DFT results

| compound | symmetry | method | result |
|---|---|---|---|
| Cd4AlPTe4 | P3 | r2SCAN+rVV10 | formation energy from the elements -0.50 eV per atom |
| Mn4SiO10 | P42/mnm | r2SCAN+U | bulk modulus B_0 259 GPa |